Simulation summary

formula	symmetry	theory	remark	result
Ir2Ba5O10	C222_1	HSE06 hybrid DFT	-	calculated E_g^dir 1.33 eV
KEr(SO4)2	P21/c	HSE06 hybrid DFT	4f levels left out	calculated E_g^dir 8.03 eV
Cu2YGdO2Te2	P4mm	HSE06 hybrid DFT	-	calculated E_g^dir 2.14 eV; calculated band gap including spin-orbit coupling 1.92 eV
C8H9BrF3NO	P1	HSE06 hybrid DFT	-	calculated E_g^dir 5.35 eV; calculated band gap including spin-orbit coupling 5.26 eV
TaBaLiS4	P2_1/m	HSE06 hybrid DFT	-	calculated E_g^dir 3.20 eV; calculated band gap including spin-orbit coupling 3.07 eV; calculated direct band gap with SOC 3.19 eV
VCuSrSe3	P2_1/m	HSE06 hybrid DFT	-	calculated E_g^dir 1.11 eV
MnBe2RbCl8	P-1	HSE06 hybrid DFT	-	calculated E_g^dir 1.21 eV
NaCr2CmO8	I-4m2	HSE06 hybrid DFT	-	calculated E_g^dir 3.43 eV; calculated band gap including spin-orbit coupling 2.81 eV
Bi2CaSrCs2	P-4m2	HSE06 hybrid DFT	-	calculated E_g^dir 1.64 eV; calculated band gap including spin-orbit coupling 1.17 eV; calculated direct band gap with SOC 1.20 eV
olivine LMP	-	HSE06 hybrid DFT	-	calculated E_g^dir 5.52 eV
EuRuCdH6	F-43m	HSE06 hybrid DFT	-	calculated E_g^dir 1.77 eV
Gd2GeB2O8	Pbcn	r2SCAN meta-GGA	-	calculated E_g^dir 4.96 eV